DFT results

amorphous SiO2 surface bearing 4.1 OH groups per nm², reaction O-H* + Ta(NtBu)(NMe2)3 → O-Ta(NtBu)(NMe2)2* + HNMe2 (Ta(NtBu)(NMe2)3 = (tert-butylimido)tris(dimethylamido)tantalum) at a full inhibitor layer of (dimethylamino)trimethylsilane (bound by SiMe3(NMe2) + H* → SiC3H9* + C2H7N; 2.8 per nm²), supercell area of 1.45 nm²; ωB97M-V//r2SCAN+rVV10 (remark: not checked against measurements; one patch of a glass that a learned potential made; the slab has a lower form); ΔE_rxn (separated reactants → adsorbed products) 0.08 eV; ΔE_rxn (separated reactants → separated products) 0.48 eV
amorphous HfO2 surface bearing 6.7 OH groups per nm², reaction C6H6O3P* + H* → C6H6 + HO3P* at a full inhibitor layer of phenylphosphonic acid (bound by PhPO3H2 + OH* → PC6H5O3* + H* + H2O; 3.3 per nm²), supercell area of 1.19 nm²; rev-vdW-DF2//r2SCAN+rVV10 (remark: r2SCAN+rVV10 missed its lab check on layers' densities and losses; one patch of a glass that a learned potential made; other bonds change too); reaction energy with products adsorbed 1.93 eV; E_rxn, separated final state 2.37 eV; E_des of the gaseous product 0.45 eV
bare Ru(0001), reaction CoCp2 → C10H9Co* + H* (by C-H scission; CoCp2 = bis(cyclopentadienyl)cobalt) at a full inhibitor layer of (dimethylamino)trimethylsilane (bound by SiMe3(NMe2) → SiC5H14N* + ½ H2; 1.9 per nm²), less one molecule per cell,, 1.57 nm² cell; r2SCAN+rVV10 (remark: not checked against measurements); ΔE_rxn (separated reactants → adsorbed products) -2.09 eV
clean (110) surface of tungsten, reaction C11H26NSi* → C8H17* + C3H9NSi* at a full inhibitor layer of (dimethylamino)dimethyl(octyl)silane (bound by SiMe2(nOct)(NMe2) → SiC11H26N* + CH3*; 1.3 per nm²), supercell area of 1.48 nm²; RPBE//r2SCAN+rVV10 (remark: r2SCAN+rVV10 missed its lab check on layers' densities and losses; the products may lie far above their lowest places); reaction energy with products adsorbed -0.21 eV
TiN(111), with a full layer of O in the places of the next N, and H on one O in three, reaction Ru(PhEt)(Et-chd) → C16H21Ru* + H* (by C-H scission; Ru(PhEt)(Et-chd) = (1-ethyl-1,4-cyclohexadiene)(ethylbenzene)ruthenium), 0.93 nm² cell; RPBE//r2SCAN+rVV10 (remark: not checked against measurements); ΔE_rxn (separated reactants → adsorbed products) 3.23 eV